Computed values

When CH4N2O (space group Pnma, No. 62) is calculated with TASK (remark: doubtful), the electron band mass is 3.38 m₀. When CsCl-type caesium bromide is calculated with PBEsol, the electron band mass is 0.30 m₀. When hcp argon (space group P63/mmc, No. 194) is calculated with OFR2, the electron band mass is 0.62 m₀. In experiments on Ar (solid, Fm-3m), the electron mass is 0.45 m_e (from Wannier series of CH3I impurity, impurity exciton spectra). When KAgH3 (space group I4/mmm, No. 139) is calculated with r2SCAN, the electron band mass is 0.15 m₀. When C6H8As2 (space group P21/c, No. 14) is calculated with r2SCAN, the electron band mass is 0.42 m₀. We ran PBEsol on Hg3Be5S7Se (space group P3m1) (+0.8% biaxial strain in the (10-10) plane) (remark: doubtful: the gap is so narrow that the bands may be inverted) and found that its electron band mass is 0.16 m₀. We ran PBEsol on double perovskite Ca2LaTaO6 and found that its electron band mass is 1.14 m₀. We ran r2SCAN on KAgZn2F6 (space group P4/mmm) and found that its electron band mass is 0.54 m₀. When rubidium calcium trichloride (space group P4/mbm, No. 127) is calculated with r2SCAN, the electron band mass is 0.43 m₀. When KBaAs (space group F-43m) (on the lattice of KBaSb) is calculated with PBEsol, the electron band mass is 0.20 m₀. When C16H10ZnN4S4 (space group C2, No. 5) (+2% (010) biaxial strain) is calculated with LDA (remark: doubtful), the electron band mass is 2.48 m₀. When lead(II) zirconate (space group Amm2, No. 38) (shear strain of +4.5% between the [100] and [010] directions) is calculated with EV93, the electron band mass is 0.40 m₀. We ran LDA on BeZn4Te5 (space group I-4, No. 82) and found that its electron band mass is 0.10 m₀. We ran vdW-DF2 on Cd3Zn5S6Te2 (space group P3m1, No. 156) and found that its electron band mass is 0.11 m₀. When Cd2STe (space group I-42d) is calculated with mTASK, the electron band mass is 0.17 m₀. When Ba2SrCl6 (space group P-62m, No. 189) (in the Ba2SrBr6 lattice) is calculated with PBEsol, the electron band mass is 0.56 m₀. We ran SG4 on C14H14I6Sn (space group Cc, No. 9) and found that its electron band mass is 0.48 m₀. When Sr4BiBr5 (space group C2/m, No. 12) is calculated with mBEEF, the electron band mass is 0.42 m₀. We ran BEEF-vdW on C7H3IN4 (space group P21) (at 3 GPa) and found that its electron band mass is 3.93 m₀. When O3-sodium cobalt oxide (space group R-3m, No. 166) is calculated with GLLB-SC, the electron band mass is 1.41 m₀. When herzenbergite (stannous sulfide) (-0.8% (001) biaxial strain) is calculated with LAK, the electron band mass is 0.31 m₀. In the lab, unstrained SnS (orthorhombic, Pnma) shows an electron mass of 0.45 m_e (density-of-states). When C3H3BrN2S3 (space group P21/m, No. 11) is calculated with r²SCAN+D3(BJ) (remark: doubtful), the electron band mass is 3.53 m₀. We ran PBEsol on Sr3PbTi2O9 (space group P-3m1, No. 164) and found that its electron band mass is 0.56 m₀. When Ag3AuHg2O8 (space group P-1) (-1% uniaxial strain along [100]) is calculated with PBEsol, the electron band mass is 1.20 m₀. We ran HSE06 on CaOF (space group C2/m) (+3.6% biaxial strain in the (001) plane) and found that its electron band mass is 0.93 m₀. When KVN2 (space group Fd-3m, No. 227) is calculated with SG4, the electron band mass is 0.21 m₀. When strontium titanium trioxide (space group Amm2, No. 38) is calculated with HSE06, the electron band mass is 0.62 m₀. Experiment gives SrTiO3 (phase not stated) an electron mass of 5 m_e (1.4e+20 carriers per cm³, 0.3 to 4 K, density-of-states, all ellipsoids, n-type, electronic heat capacity). When ferroelectric LiTaO3 (space group R3c) is calculated with r2SCAN (remark: doubtful), the electron band mass is 1.07 m₀. When W3MoO12 (space group I4mm, No. 107) is calculated with MS2 (remark: doubtful: the result may have an error that comes from the set-up or the analysis), the electron band mass is 0.25 m₀. We ran r²SCAN+D3(BJ) on C8H6Te2 (space group P21/c, No. 14) (at a pressure of 1 GPa) (remark: doubtful) and found that its electron band mass is 1.79 m₀. When C12H14N4O6Zn (space group P-1, No. 2) is calculated with PBEsol+D3, the electron band mass is 1.84 m₀. When Cd2Mg3S3Se2 (space group Imm2) (+1.6% biaxial strain in the (010) plane) is calculated with r2SCAN, the electron band mass is 0.21 m₀.